Calculated properties

1. MoN2Zr (Pnma), (010) slab, 6.1 Å thick layer: r2SCAN electronic density of states near the Fermi level (within about 0.2 eV) 0.438 states/eV per atom
2. NbPdSi (Pnma), (110) slab, 6.5 Å thick layer: PBEsol electronic density of states near the Fermi level (within about 0.2 eV) 0.740 states/eV per atom
3. TiV5 (Cmmm), (100) slab, 4.3 Å thick layer: LDA electronic density of states near the Fermi level (within about 0.2 eV) 1.207 states/eV per atom
4. β-NTa2, (10-11) slab, 6.7 Å thick layer: vdW-DF-cx electronic density of states near the Fermi level (within about 0.2 eV) 0.698 states/eV per atom